Simulation summary

SCAN predicts that lead(IV) sulfide (I4/mcm) ((100) plane strained biaxially by -1%) has an E(ε) − E(0) of 1.089 meV per atom and an average in-plane stress (tensile positive) of -0.738 GPa.
SevenNet-l3i5 (machine-learned potential) gives KMo2AgC2 (P-6m2) (uniaxial strain ε = +1.5% along [0001]) an E(ε) − E(0) of 1.635 meV per atom and a longitudinal stress in uniaxial tension (+) or compression (−) of 2.175 GPa.
PET-OMAD-S (machine-learned potential) predicts that half-Heusler titanium cobalt antimonide (F-43m) ((111) plane strained biaxially by -1%) has an E(ε) − E(0) of 2.505 meV per atom and an average in-plane stress (tensile positive) of -2.504 GPa.
MACE-MPA-0+D3(BJ) (machine-learned potential) gives HfPtS4 (P2/m) (uniaxial strain ε = -3% along [001]) an E(ε) − E(0) of 5.124 meV per atom and a longitudinal stress in uniaxial tension (+) or compression (−) of -2.742 GPa.
PET-OMAD-S+D3(BJ) (machine-learned potential) predicts that Sn3SSe5 (R3) ((0001) plane strained biaxially by -1.5%) has an E(ε) − E(0) of 3.189 meV per atom and an average in-plane stress (tensile positive) of -1.520 GPa.
SCAN gives Na2BiSbO6 (R3) (+1% biaxial strain in the (0001) plane) an E(ε) − E(0) of 2.046 meV per atom and an average in-plane stress (tensile positive) of 2.575 GPa.
DFT-PBEsol gives YSc4AlN6 (Pm) (+1.2% shear deformation between [001] and [010]) an E(ε) − E(0) of 0.724 meV per atom and a τ of 1.709 GPa.
DFT-PBEsol gives TiPtSi (Pnma) (-2% biaxial strain in the (010) plane) an E(ε) − E(0) of 12.66 meV per atom and an average in-plane stress (tensile positive) of -7.153 GPa.
non-SCC DFTB (tight binding) gives silica (Ima2) (uniaxial strain ε = +2% along [100]) an E(ε) − E(0) of 0.852 meV per atom and a longitudinal stress in uniaxial tension (+) or compression (−) of 0.882 GPa.
PET-OMat-S (machine-learned potential) predicts that PtPdSi2 (Pmn21) ((001) plane strained biaxially by +0.8%) has an E(ε) − E(0) of 1.474 meV per atom and an average in-plane stress (tensile positive) of 1.903 GPa.
DFT (LDA) gives W2MoSi6 (C222) ((010) plane strained biaxially by -2.4%) an E(ε) − E(0) of 26.92 meV per atom and an average in-plane stress (tensile positive) of -14.02 GPa.
MACE-MPA-0 (machine-learned potential) gives NbMoCo4 (F-43m) (uniaxial strain ε = +2% along [111]) an E(ε) − E(0) of 2.419 meV per atom and a longitudinal stress in uniaxial tension (+) or compression (−) of 2.974 GPa.
PET-OMat-S (machine-learned potential) gives Ni3Sn2Sb2 (C2/m) ((001) plane strained biaxially by +2%) an E(ε) − E(0) of 5.622 meV per atom and an average in-plane stress (tensile positive) of 2.425 GPa.
GFN1-xTB (tight binding) predicts that CoNi3Si4 (Pmc21) (+2.4% biaxial strain in (001), no Poisson relaxation) (remark: doubtful: it relaxed to a cell whose proportions differ from the given one's by over 8%) has an E(ε) − E(0) of 10.72 meV per atom and an average in-plane stress (tensile positive) of 4.565 GPa.
DFT-PBE predicts that Sc4InAlN6 (C2/m) (uniaxial strain ε = -1% along [001]) has an E(ε) − E(0) of 1.271 meV per atom and a longitudinal stress in uniaxial tension (+) or compression (−) of -3.612 GPa.
RPBE predicts that CsCl-type rubidium iodide (Pm-3m) ((001) plane strained biaxially by -2%) has an E(ε) − E(0) of 2.986 meV per atom and an average in-plane stress (tensile positive) of -0.486 GPa.
PET-OMat-S (machine-learned potential) gives ordered Sn0.5Ge2.5N4 (R-3m) (uniaxial strain ε = +2% along [1-100]) an E(ε) − E(0) of 4.616 meV per atom and a longitudinal stress in uniaxial tension (+) or compression (−) of 6.811 GPa.
SevenNet-0 (machine-learned potential) gives Rb4GeS4 (P-43m) (-4.5% biaxial strain in the (001) plane) an E(ε) − E(0) of 11.99 meV per atom and an average in-plane stress (tensile positive) of -1.440 GPa.
DFT-PBEsol gives Sc7AlN8 (C2/m) (+1% uniaxial strain along [010]) an E(ε) − E(0) of 1.337 meV per atom and a longitudinal stress in uniaxial tension (+) or compression (−) of 3.924 GPa.
SevenNet-0 (machine-learned potential) predicts that a sheet of In2SeS (+1% biaxial strain in its plane) has an E(ε) − E(0) of 1.420 meV per atom and a mean in-plane stress (σxx + σyy)/2 (negative in compression) of 0.634 N/m.
PBEsol+D3 predicts that Cd2SSe (P-4m2) (-2% uniaxial strain along [100]) has an E(ε) − E(0) of 1.522 meV per atom and a longitudinal stress in uniaxial tension (+) or compression (−) of -0.938 GPa.
vdW-DF-cx predicts that In5GaP6 (P-4m2) (uniaxial strain ε = +2% along [001]) has an E(ε) − E(0) of 1.863 meV per atom and a longitudinal stress in uniaxial tension (+) or compression (−) of 1.213 GPa.
MACE-MPA-0 (machine-learned potential) predicts that rock-salt CsF (Fm-3m) (+2% biaxial strain in the (001) plane) has an E(ε) − E(0) of 2.695 meV per atom and an average in-plane stress (tensile positive) of 0.729 GPa.
PET-OMat-S (machine-learned potential) gives ScNbSn4 (F222) (+2% biaxial strain in the (010) plane) an E(ε) − E(0) of 10.04 meV per atom and an average in-plane stress (tensile positive) of 3.427 GPa.
DFT-PBE predicts that cubic perovskite barium titanate ((001) plane strained biaxially by +2%) has an E(ε) − E(0) of 9.160 meV per atom and an average in-plane stress (tensile positive) of 5.522 GPa.
DFT (r2SCAN) predicts that ordered W0.5Mo0.5 (Cmme) ((001) plane strained biaxially by -0.8%) (remark: doubtful) has an E(ε) − E(0) of 3.067 meV per atom.
DFT-PBEsol gives Y5Ni2Bi (I4/mcm) (+2.4% biaxial strain in (001), no Poisson relaxation) an E(ε) − E(0) of 11.89 meV per atom and an average in-plane stress (tensile positive) of 3.117 GPa.
MACE-MPA-0 (machine-learned potential) predicts that Rb6GaAlO6 (Cm) (-2.4% biaxial strain in the (001) plane) has an E(ε) − E(0) of 3.159 meV per atom and an average in-plane stress (tensile positive) of -0.999 GPa.
MACE-MPA-0+D3(BJ) (machine-learned potential) predicts that Sn2Ge3SiN8 (C2) ((001) plane strained biaxially by +2.4%) has an E(ε) − E(0) of 13.82 meV per atom and an average in-plane stress (tensile positive) of 7.255 GPa.
DFT-PBE predicts that silver chloride (F-43m) (uniaxial strain ε = +1% along [110]) has an E(ε) − E(0) of 0.077 meV per atom and a longitudinal stress in uniaxial tension (+) or compression (−) of 0.110 GPa.
DFT-PBEsol predicts that zinc-blende cadmium sulfide (F-43m) (uniaxial ε_[001] = +3%, ε⊥ = 0) has an E(ε) − E(0) of 4.349 meV per atom and a longitudinal stress in uniaxial tension (+) or compression (−) of 2.176 GPa.
SevenNet-l3i5+D3(BJ) (machine-learned potential) gives ordered Sc0.8In0.2N (I4/mmm) ((001) plane strained biaxially by +1.5%) an E(ε) − E(0) of 6.405 meV per atom and an average in-plane stress (tensile positive) of 5.695 GPa.